First-principles data

| Compound | Space group | Theory | Mean interband ε2 from 800 to 2500 nm |
|---|---|---|---|
| AgCa5Rh2 | I4/mcm | DFT-r2SCAN | 35 |